Calculated properties

crystal & symmetry & system & theory & remark & result \\
\hline
CaF2 & Fm-3m & O on F's site next to a vacancy of F & HSE06 & shallow levels aren't counted & most negative stable charge state -2 e \\
ZnAu2F8 & P21/c, monoclinic & Au_i defect & r2SCAN with HSE06 band edges & - & luminescence band width at 300 K for capture of a hole by the defect with charge 0 0.45 eV \\
Ba2CoB6O12(01-15) slab & R-3, rhombohedral & O-terminated, with O and O beneath, from the bulk band edges & HSE06 & - & conduction band minimum below the vacuum level 1.22 eV \\
LiYGa4(10-10) slab & P-6m2, hexagonal & terminated by Y (out of LiY), with 2 Ga beneath & r2SCAN & - & E_vac − E_F 3.10 eV \\
4H-SiC & - & Va_Si-Sc_Si associate & HSE06 & Sc_Si–v_Si(-1) can rearrange into a lower defect; Sc_Si–v_Si can rearrange into a lower defect; v_Si can rearrange into a lower defect & E_b for Fermi level in the middle of the gap (> 0 is attractive) -0.03 eV \\
SrPtSi(100) slab & P213, cubic & Si-terminated, with Sr beneath & r2SCAN & - & displacement of surface silicon atoms away from the middle of the slab -0.06 angstrom \\
Cd3TeS2(132) slab & Fdd2, orthorhombic & Cd3TeS2-terminated, with Cd3TeS2 beneath, from the bulk band edges & HSE06 & - & ionisation energy 6.11 eV \\
ZrO2 & - & diffusion of the Ge_Zr-Va_Zr complex, monoclinic, q = -4 & RPA+ on HSE06's orbitals & this method missed its lab check & migration energy along the [0 0 1] direction 2.74 eV \\